First-principles data

At the DFT (r2SCAN) level, an O atom (bonded to 1 In and 2 Zn; 3.99 Å from the defect) at interstitial H (charge -1; as H on metal; nearest metals Ga at 1.6 Å, Ga at 3.3 Å, Zn at 3.5 Å, Zn at 3.5 Å and Ga at 3.6 Å) in low-density a-InGaZnO4 model with ρ = 4.75 g·cm⁻³ (remark: such values missed their lab check; a learned potential made the glass; usually not the lowest form at this charge; includes a lasting rearrangement of the glass) shows a ¹⁷O quadrupolar coupling constant C_Q of 4.44 MHz and a quadrupolar asymmetry of 0.36.